DFT results

CsCl-type BaO (Pm-3m) by RPA@r2SCAN => formation energy -2.52 eV per atom; vs measured: BaO (Fm-3m): formation enthalpy -558.2 kJ/mol (298 K)
HfTiVTa2C5 (Pm), (001)-plane biaxial strain: +2.4% by LDA => mean density of states in a window of roughly ±0.4 eV centred on EF 0.344 states/eV per atom
BaAl2SnO6 (P4/mmm), on the lattice of BaTi2SnO6 by r²SCAN => R(589 nm) 11.76 %, n(589 nm) 1.546, optical extinction coefficient at a wavelength of 589 nm 0.725, n(193 nm) 2.364, optical extinction coefficient at a wavelength of 193 nm 0.862
CsRb3Gd4S8 (R-3m) by HSE12 => V/N 28.6 A^3/atom
Cd4STe3 (P3m1) by GGA-PBEsol => compression modulus 44 GPa
Ag5SbO4Se (P4/nmm) by GGA-PBEsol => V/N 16.6 A^3/atom
C10H16N2O2 (P-1), P = 0.5 GPa by evGW@r2SCAN => calculated lowest direct bandgap 6.048 eV
Hf6CuGa2 (P-62m) by PET-OMat-S (machine-learned potential) => single-crystal elastic constant C44 73.01 GPa, Hill-averaged Poisson ratio 0.354, longitudinal acoustic velocity (polycrystalline average) 3.743 km/s, transverse acoustic velocity vT in polycrystalline form 1.779 km/s, Debye temperature from elastic wave velocities 221.0 K